Computed values

Crystal, Symmetry, Case, Method, Surface formation energy [J m-2]
CrReOF5·4H2O, P21, (001) surface, r²SCAN+U+rVV10, 0.65